First-principles data

With r²SCAN, we obtain for Pt3Al in P4/mbm a reflectance (450 nm) of 64 %, a reflectance (550 nm) of 58 %, a reflectance (633 nm) of 59 % and a reflectance (650 nm) of 59 %.
Calculations on rhombohedral Mg$_{3}$HfRh$_{4}$ in R-3m, no. 166 with r²SCAN yield a reflectance (450 nm) of 49 %, a reflectance (550 nm) of 50 %, a reflectance (633 nm) of 59 % and a reflectance (650 nm) of 60 %.
Calculations on monoclinic Ca$_{2}$Pt$_{2}$GaGe$_{3}$ in Cm, no. 8 with r²SCAN yield a reflectance (450 nm) of 45 %, a reflectance (550 nm) of 46 %, a reflectance (633 nm) of 46 % and a reflectance (650 nm) of 46 %.
With r²SCAN, we obtain for orthorhombic Y$_{3}$Ni$_{2}$Cu$_{9}$ in Immm, no. 71 a reflectance (450 nm) of 55 %, a reflectance (550 nm) of 58 %, a reflectance (633 nm) of 64 % and a reflectance (650 nm) of 64 %.
With r²SCAN, we obtain for rhombohedral Ti$_{2}$Be$_{17}$ in R-3m, no. 166 a reflectance (450 nm) of 48 %, a reflectance (550 nm) of 50 %, a reflectance (633 nm) of 52 % and a reflectance (650 nm) of 53 %.
With r²SCAN, we obtain for monoclinic Sr$_{3}$Au$_{2}$Ga$_{4}$ in C2/m, no. 12 a reflectance (450 nm) of 49 %, a reflectance (550 nm) of 60 %, a reflectance (633 nm) of 65 % and a reflectance (650 nm) of 66 %.
Calculations on hexagonal Zr$_{3}$PdPt$_{2}$Zn$_{3}$ in P-62m, no. 189 with r²SCAN yield a reflectance (450 nm) of 53 %, a reflectance (550 nm) of 57 %, a reflectance (633 nm) of 56 % and a reflectance (650 nm) of 56 %.
With r²SCAN, we obtain for hexagonal MgIn$_{2}$Ga$_{6}$ in P6/mmm, no. 191 a reflectance (450 nm) of 90 %, a reflectance (550 nm) of 90 %, a reflectance (633 nm) of 90 % and a reflectance (650 nm) of 90 %.
With r²SCAN, we obtain for monoclinic SrMg$_{11}$Cu in C2/m, no. 12 a reflectance (450 nm) of 82 %, a reflectance (550 nm) of 82 %, a reflectance (633 nm) of 81 % and a reflectance (650 nm) of 81 %.
With r²SCAN, we obtain for rhombohedral Ni$_{2}$IrPd in R-3m, no. 166 a reflectance (450 nm) of 65 %, a reflectance (550 nm) of 73 %, a reflectance (633 nm) of 73 % and a reflectance (650 nm) of 74 %.
With r²SCAN, we obtain for monoclinic ScZrRu in C2/m, no. 12 a reflectance (450 nm) of 54 %, a reflectance (550 nm) of 52 %, a reflectance (633 nm) of 54 % and a reflectance (650 nm) of 54 %.
With r²SCAN, we obtain for orthorhombic LaPtAl$_{3}$ in Pnma, no. 62 a reflectance (450 nm) of 53 %, a reflectance (550 nm) of 51 %, a reflectance (633 nm) of 51 % and a reflectance (650 nm) of 52 %.
With r²SCAN, we obtain for triclinic CuAuSn$_{3}$ in P-1, no. 2 a reflectance (450 nm) of 76 %, a reflectance (550 nm) of 77 %, a reflectance (633 nm) of 81 % and a reflectance (650 nm) of 81 %.
With r²SCAN, we obtain for IrB in P-6m2 a reflectance (450 nm) of 50 %, a reflectance (550 nm) of 53 %, a reflectance (633 nm) of 53 % and a reflectance (650 nm) of 52 %.
With r²SCAN, we obtain for monoclinic Mo$_{2}$Ni$_{3}$Pt$_{4}$ in C2/m, no. 12 a reflectance (450 nm) of 70 %, a reflectance (550 nm) of 68 %, a reflectance (633 nm) of 65 % and a reflectance (650 nm) of 65 %.
With r²SCAN, we obtain for tetragonal distrontium iridium tetroxide in I4/mmm, no. 139 a reflectance (450 nm) of 14 %, a reflectance (550 nm) of 13 %, a reflectance (633 nm) of 9 % and a reflectance (650 nm) of 9 %.
Calculations on tetragonal MgCo$_{4}$Al$_{8}$ in I4/mmm, no. 139 with r²SCAN yield a reflectance (450 nm) of 47 %, a reflectance (550 nm) of 41 %, a reflectance (633 nm) of 49 % and a reflectance (650 nm) of 51 %.
Calculations on monoclinic Sc$_{3}$Pd$_{2}$Zn$_{4}$ in C2/m, no. 12 with r²SCAN yield a reflectance (450 nm) of 48 %, a reflectance (550 nm) of 52 %, a reflectance (633 nm) of 51 % and a reflectance (650 nm) of 52 %.
With r²SCAN, we obtain for trigonal Ti$_{3}$NbAl$_{2}$ in P-3m1, no. 164 a reflectance (450 nm) of 51 %, a reflectance (550 nm) of 54 %, a reflectance (633 nm) of 55 % and a reflectance (650 nm) of 55 %.
Calculations on La2Ir3Sn in R-3m with r²SCAN yield a reflectance (450 nm) of 51 %, a reflectance (550 nm) of 52 %, a reflectance (633 nm) of 56 % and a reflectance (650 nm) of 57 %.
Calculations on tetragonal Ca$_{2}$YAg$_{2}$ in P4/mbm, no. 127 with r²SCAN yield a reflectance (450 nm) of 64 %, a reflectance (550 nm) of 62 %, a reflectance (633 nm) of 66 % and a reflectance (650 nm) of 66 %.
With r²SCAN, we obtain for tetragonal CaPd$_{2}$PtB in P4/mmm, no. 123 a reflectance (450 nm) of 51 %, a reflectance (550 nm) of 57 %, a reflectance (633 nm) of 59 % and a reflectance (650 nm) of 58 %.
With r²SCAN, we obtain for Y3ZrNi8 in R3m a reflectance (450 nm) of 56 %, a reflectance (550 nm) of 62 %, a reflectance (633 nm) of 69 % and a reflectance (650 nm) of 69 %.
With r2SCAN+rVV10, we obtain for Ba2SbSe3 in Immm a reflectance (450 nm) of 26 %, a reflectance (550 nm) of 19 %, a reflectance (633 nm) of 30 % and a reflectance (650 nm) of 31 %.